Q: What does r²SCAN+U give for BaNiF₄ (barium nickel fluoride) (space group Cmc2₁)?
A: The shear elastic modulus is 30.5 GPa, the Young's modulus is 78.7 GPa, the negative ratio of transverse to axial strain is 0.29, the ρ is 5.16 g/cm3, the bulk modulus is 58.9 GPa and the universal anisotropy index A^U is 0.62.

Q: What does r²SCAN+U+rVV10 shifted to the HSE06 gap give for SrMnCl₆ (space group C2/c)?
A: The calculated excess of the optical onset over the energy gap is 0.09 eV, the E_onset (direct absorption, α = 10/μm) is 2.25 eV, the direct absorption coefficient at 589 nm is 4.7 per μm and the ideal solar cell efficiency for a 0.5 μm thick absorber with direct absorption only is 22.1 %.

Q: What does r²SCAN give for Rb₃PdF₆ (space group P2₁/c)?
A: The largest magnetic moment from the spin density integrated over an atomic sphere is 0.61 Bohr magnetons and the min E(other magnetic orders) − min E(altermagnetic orders) is -0.8 meV per magnetic atom.

Q: What does r²SCAN+rVV10 give for AcI₂Cl (space group Cmcm)?
A: The ⟨q_Bader⟩(Ac) is 2.11 e, the ⟨q_Bader⟩(I) is -0.68 e and the ⟨q_Bader⟩(Cl) is -0.76 e.

Task: estimate the r²SCAN result for Ce₂TiTaN₅ (space group Cmc2₁).
Answer: unsigned on-site spin magnetic moment (Ce, w/ SOC) 0.59 Bohr magnetons and total spin magnetization with SOC 1.46 μB per formula unit

Q: What does r²SCAN give for the 193Ir Mössbauer spectrum of SrIrCu₂ (space group R-3m)?
A: The Ir Mössbauer isomer shift with respect to iridium metal is 0.73 mm/s.

Q: What does r²SCAN give for CaAsF₅ (space group P2₁/c)?
A: The volume is 14.3 Å^3/atom.

Task: estimate the r²SCAN result for SrMgAg4 (space group F-43m).
Answer: E_f -0.17 eV/atom

Task: estimate the r²SCAN+rVV10 result for CaY₃Te₄ (space group Cmmm).
Answer: bare plasma frequency ωpl 4.44 eV, square root of the mean-square Fermi velocity 6.78 ×10⁵ m/s, ρ0λ product 17.9 ×10⁻¹⁶ Ω m², lowest plasma frequency ωp 4.18 eV, largest intraband plasma frequency 4.78 eV and ρλ product along the best axis 15.7 ×10⁻¹⁶ Ω m²

Task: estimate the r²SCAN result for BaZnP₂ (space group I4/mmm).
Answer: ⟨q_Bader⟩(Ba) 1.33 e, ⟨q_Bader⟩(Zn) 0.60 e and ⟨q_Bader⟩(P) -0.96 e

Task: estimate the r²SCAN+rVV10 result for NaPuGe₂Br₈ (space group P2/m).
Answer: effective electron mass in the b direction 6.9 m0

Q: What does r²SCAN give for Ca₈N (space group Fm-3m)?
A: The Ca 3d contribution to N(EF) in states per eV per Ca atom is 0.56 and the N 2p contribution to N(EF) in states per eV per N atom is 0.11.